First-principles data

- Hf7WO16 (space group P1): HSE06 theoretical band gap 2.96 eV
- ZnAgAsO4 (space group #173), (11-22) slab: r2SCAN (remark: perhaps lowered by a distortion) surface energy 0.69 J/m2
- Ta2VAu2C2 (space group R-3m): r2SCAN volume 13.5 Å³/atom
- Zn15Cd (space group #187): r²SCAN+rVV10 bulk modulus 77 GPa